First-principles data

r2SCAN meta-GGA gives an O atom (bonded to 3 In; 3.50 Å from the defect) at interstitial H (charge +1; as a hydroxyl; nearest metals In at 2.7 Å, In at 2.7 Å, Ga at 2.9 Å, In at 3.6 Å and Ga at 4.0 Å) in amorphous InGaZnO4 of low density (5.53 g/cm³) (remark: not checked against measurements; a learned potential made the glass; without the cell's charged background, about 0.2 eV higher per unit of positive charge; with the core hole its sign may differ) an O 1s binding energy shift in the initial-state approximation, relative to the O mean in the pristine film of -0.20 eV and an initial-state contribution to the O 1s binding energy shift, referenced to the same atom with no defect present of 0.06 eV.